Fe$_2$CoNi (space group R3m, rhombohedral) | RPBE | N(E) within ~0.2 eV of E$_F$ 1.089 states/eV per atom | average electron speed at the Fermi level 2.477 10⁵ m/s | degree of spin polarisation around E$_F$ -70.64 % | largest single-site spin moment (m$_{max}$) 2.611 μB